First-principles data

We ran r2SCAN molecular dynamics on the recoil ejection of CuF from the surface of F/Cu(111) at a coverage of 4.6 atoms/nm² (kick along the outward normal to the group CuF as a whole with ligands that it shared with its neighbours, which has 9 Cu-Cu and 2 F-Cu bonds to the surface and whose Cu lies 1.45 Å below the highest atom, 0.66 nm² cell at 0 K) (remark: not checked against measurements) and found that its est. post-escape outward K.E. of CuF (recoil energy 7.591 eV) is 2.61 eV.